DFT results

## orthorhombic Sc2TiRu3Si3 [Amm2, #38]
PET-MAD-S 1.6 (machine-learned potential) results
formation energy: -1.0 eV/atom

## LiRbNa2Se2 [P4mm]
HSE06 results
calculated smallest direct gap: 2.577 eV